Calculated properties

## MnSe (P6$_{3}$/mmc, no. 194)
DFT-HSE06 results
maximum atom-resolved spin moment: 4.351 μ_B

## Cu6MnO4 (P42/nmc)
DFT-r2SCAN results
maximum atom-resolved spin moment: 4.450 μ_B